First-principles data

According to LDA on rescaled PBEsol geometries, the step along [1-10] on the (110) surface of Ir (Fm-3m) (unreconstructed, one layer high, from the vicinal (7 7 -1) surface with terraces 13.4 Å wide) (remark: rough, as it depends on the slab's thickness; such dipoles came out smaller than the few measured ones) has a step dipole per period along the edge (positive values lower the work function) of -0.034 D.
According to LDA on rescaled PBEsol geometries, the type-B ledge (close-packed, with a triangular microfacet as its riser) on the (111)-oriented surface of platinum (Pt) (Fm-3m) (no reconstruction, monolayer-high, from the (553) vicinal surface with 10.4 Å wide terraces) (remark: such dipoles came out smaller than the few measured ones) has a step dipole per period along the edge (positive values lower the work function) of 0.161 D.
At the RPBE on rescaled PBEsol geometries level, the A step (close-packed, with a square microfacet) on the Ti-ended (111) surface of TiN (Fm-3m) (unreconstructed, one layer high, from the vicinal (335) surface with terraces 9.5 Å wide, second lowest-energy edge termination in PBEsol at midway chemical potentials, whose least coordinated atom is Ti with 3 neighbours, with 0.33 more N atoms per period than the crystal and its terraces would have) (remark: such dipoles came out smaller than the few measured ones) shows a step dipole per period along the edge (positive values lower the work function) of 0.458 D.
At the LDA on rescaled PBEsol geometries level, the step along [011] on the (100) surface of Ni (Fm-3m) (unreconstructed, one layer high, from the vicinal (11 -1 1) surface with terraces 13.5 Å wide) (remark: such dipoles came out smaller than the few measured ones) shows a step dipole per period along the edge (positive values lower the work function) of 0.073 D.